We ran PBEsol on rutile-phase TiO$_2$ containing 2 Al in place of Ti and 1 vacant O site per 8 formula units (min-energy config. found, (101) film, -1% biaxial strain, SG P1, ideal rutile axes, monodomain, 0 K, const. strain) (remark: the same calculation in r2SCAN+rVV10 missed its lab check; undoped rutile TiO2 comes out much too soft) and found that its lowest principal static k-value is 28.5, its intermediate principal static dielectric constant is 30.9 and its largest eigenvalue of the static dielectric tensor is 73.4.
We ran ωB97X-D3(BJ) on gaseous Si2H4⁺ (doublet, cation of: disilene) and found that its Si-H bond distance is 1.469 Å and its R_Si–Si is 2.217 Å.